{"compound": "clean (110) facet of W", "system": "tetrakis(tert-butoxo)hafnium adsorbed on a full inhibitor layer of trimethoxy(propyl)silane (bound by Si(nPr)(OMe)3 → SiC5H13O2* + CH2O* + ½ H2; 2.0 per nm²), supercell area of 1.48 nm²", "method": "transition-state theory on optB88-vdW//r2SCAN+rVV10", "remark": "not checked against measurements; with estimated vibrations", "Arrhenius activation energy for molecular desorption (250 °C) [eV]": 1.30, "log10[k_des,mol (s⁻¹)] at 150 °C": 5.3, "log10[k_des,mol (s⁻¹)] at 250 °C": 8.3, "log10[k_des,mol (s⁻¹)] at 350 °C": 10.3}
{"compound": "β-Si3N4(0001) surface terminated with 6.0 OH nm⁻² and 6.0 NH nm⁻²", "system": "bis(acetylacetonato)dicarbonylruthenium adsorbed, supercell area of 1.50 nm²", "method": "transition-state theory on r2SCAN+rVV10", "remark": "not checked against measurements; the slab has a lower form", "Arrhenius activation energy for molecular desorption (250 °C) [eV]": 0.81, "log10(ν_des / s⁻¹) for desorption of the intact molecule at 250 °C": 19.6, "log10[k_des,mol (s⁻¹)] at 150 °C": 10.0, "log10[k_des,mol (s⁻¹)] at 250 °C": 11.8, "log10[k_des,mol (s⁻¹)] at 350 °C": 13.1}
{"compound": "amorphous HfO2 with 6.7 OH per nm²", "system": "HfCl4 adsorbed on a full inhibitor layer of butanethiol (bound by BuSH + OH* → C4H9S* + H2O; 3.3 per nm²), less one molecule per cell,, 1.19 nm² cell", "method": "transition-state theory on optB88-vdW//r2SCAN+rVV10", "remark": "not checked against measurements; one patch of a glass that a learned potential made; with estimated vibrations", "Arrhenius activation energy for molecular desorption (250 °C) [eV]": 1.70, "log10[k_des,mol (s⁻¹)] at 150 °C": -3.2, "log10[k_des,mol (s⁻¹)] at 250 °C": 0.7, "log10[k_des,mol (s⁻¹)] at 350 °C": 3.3}
{"compound": "clean TiN(100) surface", "system": "(2,4-dimethylpentadienyl)(ethylcyclopentadienyl)ruthenium adsorbed on a full inhibitor layer of bis(dimethylamino)dimethylsilane (bound by SiMe2(NMe2)2 → SiC4H12N* + C2H6N*; 1.1 per nm²), less one molecule per cell,, supercell area of 1.78 nm²", "method": "transition-state theory on optB88-vdW//r2SCAN+rVV10", "remark": "not checked against measurements; its electronic state is in doubt; with estimated vibrations", "Arrhenius activation energy for molecular desorption (250 °C) [eV]": 1.17, "log10[k_des,mol (s⁻¹)] at 150 °C": 4.9, "log10[k_des,mol (s⁻¹)] at 250 °C": 7.6, "log10[k_des,mol (s⁻¹)] at 350 °C": 9.4}
{"compound": "clean (110) facet of Mo", "system": "bis(ethylbenzene)molybdenum adsorbed on a full inhibitor layer of 3-hexyne (bound by hexyne → C6H9* + ½ H2; 3.3 per nm²), less one molecule per cell,, supercell area of 1.54 nm²", "method": "transition-state theory on r2SCAN+rVV10", "remark": "not checked against measurements; a structure isn't fully relaxed; with estimated vibrations", "Arrhenius activation energy for molecular desorption (250 °C) [eV]": 0.73, "log10(ν_des / s⁻¹) for desorption of the intact molecule at 250 °C": 18.4, "log10[k_des,mol (s⁻¹)] at 150 °C": 9.7, "log10[k_des,mol (s⁻¹)] at 250 °C": 11.4, "log10[k_des,mol (s⁻¹)] at 350 °C": 12.5}
{"compound": "clean (0001) facet of Ru", "system": "HfCl4 adsorbed on a full inhibitor layer of N,N-dimethylaniline (bound by PhNMe2 → C8H10N* + ½ H2; 1.9 per nm²), less one molecule per cell,, supercell area of 1.57 nm²", "method": "transition-state theory on rev-vdW-DF2//r2SCAN+rVV10", "remark": "not checked against measurements; with estimated vibrations", "Arrhenius activation energy for molecular desorption (250 °C) [eV]": 2.72, "log10[k_des,mol (s⁻¹)] at 150 °C": -14.9, "log10[k_des,mol (s⁻¹)] at 250 °C": -8.7, "log10[k_des,mol (s⁻¹)] at 350 °C": -4.5}
{"compound": "a-Al2O3 slab with 7.2 surface OH per nm²", "system": "bis(ethylcyclopentadienyl)ruthenium adsorbed, supercell area of 1.11 nm²", "method": "transition-state theory on ωB97M-V//r2SCAN+rVV10", "remark": "not checked against measurements; includes a surface proton's move; one patch of a glass that a learned potential made; the slab has a lower form", "Arrhenius activation energy for molecular desorption (250 °C) [eV]": 1.13, "log10[k_des,mol (s⁻¹)] at 150 °C": 4.3, "log10[k_des,mol (s⁻¹)] at 250 °C": 6.9, "log10[k_des,mol (s⁻¹)] at 350 °C": 8.7, "log10[k_des,mol (s⁻¹)] at 450 °C": 9.9}
{"compound": "a-SiO2 slab with 4.1 surface OH per nm²", "system": "(ethylcyclopentadienyl)(pyrrolyl)ruthenium adsorbed on a full inhibitor layer of bis(dimethylamino)dimethylsilane (bound by SiMe2(NMe2)2 + H* → SiC4H12N* + C2H7N; 2.1 per nm²), less one molecule per cell,, supercell area of 1.45 nm²", "method": "transition-state theory on optB88-vdW//r2SCAN+rVV10", "remark": "not checked against measurements; one patch of a glass that a learned potential made; the reference layer relaxed to a lower form; the slab has a lower form; with estimated vibrations", "Arrhenius activation energy for molecular desorption (250 °C) [eV]": 1.25, "log10[k_des,mol (s⁻¹)] at 150 °C": 3.0, "log10[k_des,mol (s⁻¹)] at 250 °C": 5.9, "log10[k_des,mol (s⁻¹)] at 350 °C": 7.8}